Computed values

[RPBE] Mo diffusion in the Σ9 symmetric tilt grain boundary of fcc Rh with (221) boundary plane and [1-10] tilt axis (remark: the same calculation in r2SCAN missed its lab check): E_seg relative to the most stable bulk Rh site (negative = bound) = -0.15 eV